DFT results

Q: What does hybrid DFT (HSE06) give for a ruthenium atom occupying a rhodium lattice site (Ru_Rh) (site 2 of 2) in P₂Rh₂Sr (P3₂21) (1 in 12)?
A: The ΔE_sub is 0.59 eV.

Task: estimate the r²SCANh result for an indium atom occupying a silicon lattice site (In_Si) (site 5 of 5) in ordered Sn₀.₅Si₂.₅N₄ (Pm) (1 in 10).
Answer: calculated largest E_g near the Fermi energy 2.778 eV, calculated electronic gap between occupied and empty levels 0.587 eV, total spin moment per cell 1 μ_B and largest atomic spin magnetic moment 0.480 μ_B

Task: estimate the hybrid DFT (HSE06) result for a gold atom occupying a mercury lattice site (Au_Hg) in F₆HgRh (R3̄) (1 in 4) (remark: doubtful: it includes the strain energy of another functional's geometry).
Answer: ΔE_sub 3.01 eV

Task: estimate the r²SCAN+D3(BJ)-ATM result for the (100) surface of Cu2GeSe3 (Cmc21) (11.7 Å film).
Answer: IP 4.80 eV